DFT results

NiAs-type ScTe (space group #194) by r2SCAN => bulk modulus B_0 67 GPa